{"compound": "monoclinic AsSeTe", "space_group": "C2/m", "method": "r2SCAN+rVV10", "elastic constant (C46) [GPa]": 2.3}
{"compound": "RbMnGaF6", "space_group": "P312", "method": "r2SCAN+U", "field gradient Vzz (F) [×10²¹ V/m²]": 7.60, "field gradient's asymmetry (F)": 0.58}